First-principles data

α-cristobalite SiO2(101) with 4.9 F per nm², one impact of a neutral 25 eV Ar atom, incident along the normal, aimed at a point 0.1 Å from the highest Si atom, on a line that passes 0.72 Å from F 1.3 Å above the top and 0.10 Å from Si 0.1 Å below the top, slab at 0 K
functional: r2SCAN molecular dynamics
remark: not checked against measurements; one trajectory, not a mean
number of the slab's bonds left broken (between the atoms that remain, after relaxing): 1
number of new bonds in the slab (between the atoms that remain, after relaxing): 2